DD-PBE0 on HSE06 geometries gives a scandium–vacancy defect pair (ScGa–VN) in α-gallium nitride (charge +2, spin 1/2, about Cs symmetry, nucleus: Ga with 4 N at 1.92 to 2.00 Å, 6.04 Å from the atom with the most spin, mean of 2 alike) (remark: rough, as it's sensitive to the k-mesh; the isotropic part lacks core polarization) an isotropic ⁶⁹Ga hyperfine coupling a of 14.3 MHz and an axial ⁶⁹Ga hyperfine coupling b (A∥ = a + 2b) of 1.47 MHz. DD-PBE0 on HSE06 geometries gives Ga on P's site in zinc-blende InP (F-43m) (charge 0, spin 1, about C3v symmetry, nucleus: Ga with 4 In at 2.54 to 2.69 Å, part of the defect and with the most spin) (remark: the ground state is unsure; the isotropic part lacks core polarization) an isotropic ⁶⁹Ga hyperfine coupling a of -68.0 MHz and an axial ⁶⁹Ga hyperfine coupling b (A∥ = a + 2b) of -41.5 MHz. r2SCAN on HSE06 geometries predicts that a technetium-for-gallium substitution in β-Ga2O3 (charge +2, spin 1, on the Ga site with 6 O at a mean 2.00 Å, about C1 symmetry, nucleus: Ga with 6 O at 1.91 to 2.16 Å, 3.13 Å from the atom with the most spin) (remark: the isotropic part lacks core polarization; in a test radical the isotropic part was over 25% off the all-electron value) has an isotropic ⁶⁹Ga hyperfine coupling a of 57.2 MHz and an axial ⁶⁹Ga hyperfine coupling b (A∥ = a + 2b) of 2.17 MHz. PBEsol on HSE06 geometries gives a gallium–magnesium defect pair (GaAl–MgAl) in α-alumina (charge +2, spin 3/2, about C1 symmetry, nucleus: Ga with 6 O at 1.87 to 2.08 Å, part of the defect, 4.92 Å from the atom with the most spin) (remark: the isotropic part lacks core polarization) an isotropic ⁶⁹Ga hyperfine coupling a of -4.24 MHz and an axial ⁶⁹Ga hyperfine coupling b (A∥ = a + 2b) of 0.51 MHz. r2SCAN on HSE06 geometries predicts that an arsenic–gallium defect pair (AsGa–GaAs) in ZB gallium arsenide (charge -1, spin 1/2, about C3v symmetry, nucleus: Ga with 1 Ga at 2.39 Å and 3 As at 2.47 to 2.50 Å, 4.63 Å from the atom with the most spin, mean of 3 alike) (remark: this charge is never the stable one; rough, as it's sensitive to the k-mesh; the isotropic part lacks core polarization; in a test radical the isotropic part was over 25% off the all-electron value) has an isotropic ⁶⁹Ga hyperfine coupling a of -8.08 MHz and an axial ⁶⁹Ga hyperfine coupling b (A∥ = a + 2b) of 0.54 MHz. hybrid DFT (HSE06) gives Si on Ga's site next to a vacancy of Ga in zinc-blende GaP (F-43m) (charge -1, spin 1/2, about C1 symmetry, nucleus: Ga with 4 P at 2.35 to 2.38 Å, 2.35 Å from the atom with the most spin) (remark: the isotropic part lacks core polarization) an isotropic ⁶⁹Ga hyperfine coupling a of -46.3 MHz and an axial ⁶⁹Ga hyperfine coupling b (A∥ = a + 2b) of 2.56 MHz. PBEsol on HSE06 geometries predicts that Ga on Si's site next to vanadium (V, which isn't a vacancy) on Si's site in 4H-SiC (P63mc) (4H polytype, charge -1, spin 1/2, on the hexagonal site of Si and the quasi-cubic site of Si, about Cs symmetry, nucleus: Ga with 4 C at 1.99 to 2.02 Å, part of the defect, 3.08 Å from the atom with the most spin) (remark: rough, as it's sensitive to the k-mesh; the isotropic part lacks core polarization) has an isotropic ⁶⁹Ga hyperfine coupling a of 1.08 MHz and an axial ⁶⁹Ga hyperfine coupling b (A∥ = a + 2b) of -2.12 MHz. hybrid DFT (HSE06) predicts that a lithium–fluorine defect pair (Li_{Zn}–F_{i}) in IGZO (P2/m, No. 10) (Ga and Zn ordered in rows, charge -1, spin 1/2, about C1 symmetry, nucleus: Ga with 1 F at 1.87 Å and 5 O at 1.90 to 2.14 Å, 2.14 Å from the atom with the most spin) (remark: the isotropic part lacks core polarization) has an isotropic ⁶⁹Ga hyperfine coupling a of -40.6 MHz and an axial ⁶⁹Ga hyperfine coupling b (A∥ = a + 2b) of 0.79 MHz. PBEsol on HSE06 geometries gives a gallium–sulfur defect pair (GaGe–SGe) in α-germanium (at the measured lattice, charge 0, spin 1/2, about C3v symmetry, nucleus: Ga with 3 Ge at 2.43 Å and 1 S at 2.52 Å, part of the defect, 4.03 Å from the atom with the most spin) (remark: the cell is far too small for this state; sensitive to the k-mesh; the isotropic part lacks core polarization) an isotropic ⁶⁹Ga hyperfine coupling a of 35.6 MHz and an axial ⁶⁹Ga hyperfine coupling b (A∥ = a + 2b) of 1.89 MHz. PBEsol on HSE06 geometries predicts that gallium incorporated on the magnesium sublattice (GaMg) in magnesium oxide (Fm-3m, No. 225) (charge 0, spin 1/2, about Oh symmetry, nucleus: Ga with 6 O at 2.16 to 2.19 Å, part of the defect and with the most spin) (remark: this charge is never the stable one; the isotropic part lacks core polarization) has an isotropic ⁶⁹Ga hyperfine coupling a of 6500 MHz and an axial ⁶⁹Ga hyperfine coupling b (A∥ = a + 2b) of 0.00 MHz. DD-PBE0 on HSE06 geometries gives a carbon–gallium defect pair (CO–GaZr) in monoclinic zirconia (charge +2, spin 1/2, on the O site with 3 Zr at a mean 2.09 Å, about C1 symmetry, nucleus: Ga with 1 C at 1.90 Å and 4 O at 1.93 to 2.04 Å, part of the defect, 1.9 Å from the atom with the most spin) (remark: the isotropic part lacks core polarization) an isotropic ⁶⁹Ga hyperfine coupling a of 313 MHz and an axial ⁶⁹Ga hyperfine coupling b (A∥ = a + 2b) of 14.8 MHz.